phonons alone in r2SCAN, at 300 K predicts that Si12BC11 (P3m1) (spin-orbit: if heavy) has a phonon-limited resistivity at 300 K of 106.60 μΩ cm and a mean free path of electrons at 300 K in r2SCAN, with any correction for spin-orbit coupling of 4.1 nm. phonons alone in PBEsol, with the spins held in order, at 300 K predicts that Fe3Cu (Fm-3m) has a phonon-limited resistivity at 300 K of 9.47 μΩ cm and a phonon-limited mean free path of electrons at 300 K of 19.8 nm.